Simulation summary

crystal & space group & system & method & longitudinal sound speed in the polycrystalline material [km/s] & vt (polycrystal) [km/s] & ΘD (elastic) [K] & expt. \\
\hline
CN₃Zr₄ & Pm3̄m & - & DFT-PBEsol & 8.225 & 4.849 & 698.0 & - \\
ordered Al₀.₇₅Ga₀.₂₅Sb & P4̄3m & - & PET-OMAD-S (machine-learned potential) & 4.322 & 2.503 & 269.2 & - \\
rock-salt cesium fluoride & Fm3̄m & - & DFT-PBEsol & 2.916 & 1.515 & 169.5 & Debye temperature = 245 K (from measurements near half the Debye temperature) \\
zinc-blende beryllium selenide & F4̄3m & at 8 GPa & PET-OMAD-S (machine-learned potential) & 6.221 & 3.460 & 460.4 & - \\
AuCu₂Y₃ & P3̄m1 & - & DFT-PBEsol & 4.125 & 2.169 & 262.0 & - \\
Nb₂TaTi & Fm3̄m & - & PET-MAD-S 1.6 (machine-learned potential) & 3.965 & 1.424 & 184.2 & - \\
ordered Hf₀.₂₅Zr₀.₇₅NiSn & P4̄3m & - & DFT-PBEsol & 5.305 & 3.052 & 381.2 & - \\
layered LiO₂Rh & - & -0.8% uniaxial strain along [11-20] & DFT-PBEsol & 5.627 & 2.845 & 451.2 & - \\
GaAlO3 & R3m & +0.5% biaxial strain in the (0001) plane & PBE+D3(BJ) & 5.919 & 3.066 & 468.6 & - \\
Al₃AsP₂ & Imm2 & - & DFT-PBEsol & 7.026 & 3.923 & 469.4 & - \\
chalcopyrite-type LiN₂P & - & +1% uniaxial strain along [100] & DFT-PBEsol & 9.519 & 5.784 & 903.4 & - \\
ZnTe & F-43m & -2.4% biaxial strain in the (001) plane & DFT-PBEsol & 3.899 & 2.019 & 223.5 & unstrained ZnTe (F-43m): longitudinal speed of sound = 3.8 km/s (298 K); unstrained ZnTe (zincblende, F-43m): Debye temperature = 223 K (from elastic constants, low-temperature limit) \\